Computed values

Calculations on a Zn atom (bonded to 4 O; 3.46 Å from the defect) at interstitial H (charge -1; as H on metal; nearest metals In at 1.8 Å, In at 1.9 Å, Zn at 2.2 Å, Zn at 3.5 Å and In at 3.5 Å) in non-crystalline In-Zn oxide of metal composition In:Zn = 5:1 with HSE06 on r2SCAN geometries (remark: such values missed their lab check; a learned potential made the glass; usually not the lowest form at this charge) yield a C_Q (e²qQ/h) of ⁶⁷Zn of -17.4 MHz.

Calculations on a freestanding ZrO₂ membrane with (011) faces and 8 cation layers, derived from the monoclinic P21/c polymorph (O-to-N exchange at 3:2, 1× per face per 38 Å² cell) with r2SCAN+rVV10 (remark: not checked against measurements; the k-mesh can miss a band edge) yield an electron affinity averaged over both surfaces of 1.44 eV and a computed band gap Eg (counting any surface states) of 3.83 eV.

Calculations on the intermediate in the aqueous cleavage of the Si-C bond of SiF3-CH2F (a cluster model of a low-k film, as made or after a plasma) by OH⁻ (3 further explicit waters, etchant at 1 mol/L, associative path; at this point: adduct) with B3LYP-D4/C-PCM yield a Si–C distance to the leaving group of 1.896 Å, a new-bond length d(Si–O) of 1.680 Å and an angle of the new bond relative to the bond to the leaving group of 122 °.

Calculations on pyridine adsorbed on fluorinated bixbyite In2O3(111), with 10.1 F per nm² (molecular adsorbate, areal density 0.56 nm⁻²) with r2SCAN+rVV10 (remark: one of several forms of this termination) yield a deformation energy of the surface of 0.40 eV, a distortion energy of the adsorbate, E_dist,ads of 0.03 eV, an interaction energy of the deformed adsorbate and surface of -2.15 eV and a nonlocal dispersion contribution to the adsorption energy of -0.34 eV.

Calculations on the reaction CH3* + H* → CH4(g) (recombinative desorption) at an adatom and the nearest rest atom (N-CH3 and In-H) on otherwise H-terminated InN(0001)-(2×2) with N adatoms (A = 1.30 nm² per surface cell) with rev-vdW-DF2//r2SCAN+rVV10 (remark: not checked against measurements; a structure isn't fully relaxed) yield a net reaction energy to the desorbed, separated products of 1.34 eV and an energy of desorption of the gaseous product of 0.18 eV.

With ωB97X-D3(BJ), we obtain for an intermediate in the gas-phase ligand-exchange reaction RhCl(CO)₂ + GeH₄ → RhH(CO)₂ + GeH₃Cl (on the singlet surface, with no reacting bonds present except the existing Rh–Cl and the new Rh–H) a d(Rh–Cl) for the bond broken by the reaction of 2.33 Å, a Mayer bond order of the Rh–Cl bond broken in the reaction of 0.89, a d(Ge–H) for the bond broken by the reaction of 2.12 Å, a Mayer bond order of the Ge–H bond broken in the reaction of 0.16, a Rh-H internuclear distance for the bond formed in going from reactants to products of 1.56 Å and a bond order (Mayer) of the Rh–H bond formed on going from reactants to products of 0.78.

Calculations on La-substituted polar orthorhombic HfO₂ with La on 6.25% of cation sites and 1.56% of the O sites vacant to compensate it (in-plane cell vectors of the polar phase's (111) plane scaled by -1% biaxial strain, own orientation of lowest energy, one special quasi-random Hf₃₀La₂O₆₃ cell) with r2SCAN+rVV10 (remark: not checked against measurements) yield a shortest axis of the pseudocubic unit cell of 5.027 Å, an intermediate pseudocubic lattice constant of 5.082 Å and a longest pseudocubic lattice parameter of 5.238 Å.

Calculations on antipolar orthorhombic (Pbca) Hf0.25Zr0.75O2 with Ba on 3.12% of the cation sites and compensating vacancies on 1.56% of the O sites (stress-free, one quasi-random Zr24Hf7BaO63 cell) with r²SCAN (remark: not checked against measurements) yield a computed band gap Eg (counting any defect levels) of 4.31 eV.

With G0W0@ωB97X-D3(BJ)//ωB97X-D3(BJ), we obtain for gaseous ZnCl(acac) (name: (acetylacetonato)chlorozinc) a negative of the energy of occupied level 1 relative to vacuum, counted from the highest, degenerate levels grouped of 9.4 eV.

Calculations on Si on Hf's site next to a vacancy of O in HfZrO4 (Pc) (on the O site with 2 Hf + 1 Zr neighbours at a mean 2.11 Å, net spin 1 μB at charge +1 and 0 μB at charge 0, in a metastable form at charge +1) with HSE06 (remark: it has rearranged away from the named sites; one charge is never the lowest (negative U); the host also self-traps holes; such barriers missed their lab check, and real ones can be far lower) yield an Eb,p (classical, CC diagram, q = 0 before capture) of 0.42 eV and a Marcus activation energy for hole capture by the defect in charge state 0 of 0.28 eV.

Calculations on a Hf atom (in C6H17HfN3; bonded to 3 N and C, and to 2 O of the surface) of the adsorbed product of the step O-Hf(NMe2)3* + O → O-Hf(NMe2)2(NMeCH2)* + OH (earlier: Hf(NMe2)4 binds at O-H and loses NMe2 as HNMe2) on hydroxylated monoclinic HfO2(-111), with 2.3 terminal OH and 2.3 bridging OH per nm² (coverage 0.76 per nm²) with PBEsol ΔSCF on r2SCAN+rVV10 geometries (remark: not checked against measurements; the product may have lower forms; less sure for a transition metal in a compound) yield a XPS chemical shift of Hf 4f7/2 with respect to Hf bonded to 4 N in TDMAHf vapor of 0.35 eV.

Calculations on Rh_C in diamond (C) (spin state with total moment 1 μB for defect charge 0 and 0 μB for defect charge -1) with DD-r2SCAN (remark: the spin is unsure; other motions may carry the capture; the carrier changes its orbital on the way; such barriers missed their lab check, and real ones can be far lower) yield a nonradiative electron capture barrier in the Marcus approximation, charge state 0 before capture of 0.62 eV.